Within r²SCAN+rVV10, CO adsorbed on H-terminated Si(111), with one H on each top Si atom (coverage 0.87 × 10¹⁴ cm⁻², molecular state) is found to have a shortest non-bonded adsorbate C to surface H distance of 2.95 angstrom and a largest change in C-O bond length on adsorption of 0.000 angstrom.